Simulation summary

At the GGA-PBEsol level, N substituting for C in Ge2Si5C in Amm2 (1 in 4) shows a unit cell dimension a of 3.736 angstrom, a b of 7.396 angstrom, a c lattice constant of 10.51 angstrom, a mean dopant-site bond length (CN = 4) of 2.220 angstrom and a change in cell volume per atom of 0.670 %.
At the r2SCAN+D3(BJ) level, a two-dimensional (2D) nanosheet of PdNb₂S₃Se₃ in Cm (1L nanosheet) shows a ΔHf of -0.8 eV/atom.
According to rev-vdW-DF2, Nb₃Au₂ in I4/mmm has an electronic density of states near the Fermi level (within about 0.4 eV) of 0.653 states/eV per atom.
At the HSE level, Ge₂STe(010) in P2₁/m (t_film = 4.0 Å) shows a γ_surf of 0.1 J/m^2.
At the r2SCAN+D3(BJ)-ATM level, a Cd-for-Au substitution (CdAu) (site 4 of 5) in Mg₃Au₁₂In in P4/mmm (1 of 24 replaced) shows an energy of substitution of 0.1 eV.
At the r2SCAN+D3(BJ) level, Sn₂TeSe₆ in C2/m shows a cell volume per atom of 27 Å^3/atom.
According to LDA, BaPdAlSi₂(100) in I4̄m2 (t_film = 6.4 Å) (remark: doubtful: it includes the strain energy of another functional's geometry) has a γ_surf of 1.2 J/m^2.
At the MS0 level, Hf2TiRh3 in P4/mmm shows a computed band-gap energy of 0.0 eV.